GeBiSbTe4 [P2], +2.4% biaxial strain in the (001) plane by DFT (PBE) → a-axis length 7.587 Å, b 9.384 Å, c-axis length 7.286 Å, calculated density 6.226 g/cm^3, average nearest-neighbour interatomic distance 2.881 Å, shortest bond length from Bi to its first coordination sphere 2.964 Å
ordered Hf0.5Ti0.5N [P4/mmm, #123], on the lattice of HfZrN2 by r2SCAN+rVV10 → average DOS within approximately ±0.2 eV of the Fermi level 0.473 states/eV per atom, mean Fermi velocity ⟨v_F⟩ 6.558 10⁵ m/s
BaSnO3 [Imma, #74], started as Pnma by DFT (PBEsol) → calculated density 7.201 g/cm^3, average nearest-neighbour interatomic distance 2.223 Å, a-axis length 5.831 Å, b 8.245 Å, c-axis length 5.833 Å, minimum distance from Sn to any other atom 2.062 Å; vs measured: BaSnO3 (Pm-3m): density 7.24 g/cm³
wurtzite AlN [P63mc], +2.4% uniaxial strain along [11-20] by DFT (PBE) → mean clamped-ion dielectric constant 4.549; vs measured: unstrained AlN (P63mc): electronic permittivity 4.6